Computed values

Q: What does r2SCAN+rVV10 give for a shorted capacitor of polar (Pca21) Hf0.5Zr0.5O2 (001) between Ti-ended TiN(111) electrodes (8 cation planes thick, ordered alloy, rock-salt TiN strained to fit the film, abrupt single-domain model, polarization counted from cubic fluorite, with Nb in place of the metal of the electrode's first plane at its top interface) (remark: not checked against measurements; such voltages were far off in lab checks, mostly with the wrong sign)?
A: The built-in voltage (top electron barrier minus bottom, at zero displacement field) is 0.69 V.

Q: What does PBEsol on r2SCAN+rVV10 geometries give for a parallel-plate capacitor of wurtzite-type AlN(0001) with both Pt(111) plates grounded (8 cation planes thick, fcc Pt strained to fit the film, single domain, with 1/3 O added for each outermost cation at its top interface) (remark: not checked against measurements; an electrode reconstructed; an interface reacted; such voltages were far off in lab checks, mostly with the wrong sign)?
A: The built-in voltage (top electron barrier minus bottom, at zero displacement field) is -0.68 V.